Computed values

- Pb$_{2}$SeTe [Pm], -3% biaxial strain in the (010) plane: GGA-PBE average in-plane stress (tensile positive) -2.575 GPa
- barium zirconium titanium oxide Ba$_{2}$ZrTiO$_{6}$ [P4/mmm], -2% biaxial strain in the (001) plane: GGA-PBE average in-plane stress (tensile positive) -7.183 GPa